crystal, space group, system, theory, remark, result
PtPbSbO6, "P312, No. 149", -, MACE-MPA-0 (machine-learned potential), -, second-order elastic constant C44 30.93 GPa; Poisson's ratio ν_H in the Hill approximation 0.251; polycrystalline longitudinal sound velocity 3.854 km s⁻¹; polycrystalline transverse sound velocity 2.223 km s⁻¹; Debye temperature from elastic wave velocities 299.5 K
TaNbSi2P2, "P4mm, No. 99", -, PBEsol, -, mean atomic volume 14.8 Å³ per atom
TiV2MoO6, "R3, No. 146", (11-20) plane strained biaxially by -1.2%, PBEsol, -, maximum local spin moment 1.252 Bohr magnetons; elastic strain energy 2.016 meV atom⁻¹; mean in-plane normal stress in the tension-positive convention -2.421 GPa
SrCuZn2In, "Imm2, No. 44", -, HSE06, -, calculated bandgap 0.00 eV
CaLaSi2, "Amm2, No. 38", -, r2SCAN, -, N(E) within ~0.2 eV of E_F 0.610 states/eV per atom; mean Fermi speed 3.102 10⁵ m/s; isotropically averaged Drude plasma energy 2.835 eV; direction-averaged ρλ 21.73 10⁻¹⁶ Ω m²
Sn4CdSeTe4, R3m, -, r2SCAN, "doubtful: differences from other cells or methods may come from unequal k-meshes, smearings or other settings", frequency of the lowest Γ-point optical mode (negative values denote imaginary frequencies) 25.38 cm⁻¹
rhombohedral potassium metaniobate, "R3m, No. 160", (11-20) plane strained biaxially by -1%, r2SCAN, -, calculated min. direct gap 3.527 eV
ordered Ge0.2Si0.8, "I-4m2, No. 119", at p = 1 GPa, PBEsol, -, calculated min. direct gap 0.372 eV